First-principles data

At the DFT (r2SCAN) level, Na3NpO6Sr2 (C2/m, No. 12) shows an effective valence band density of states (300 K) of 9.9e+20 per cm³, an energy offset ΔE to the next same-spin valence band of 0.49 eV and a magnitude of the VBM offset between spin channels of 2.11 eV.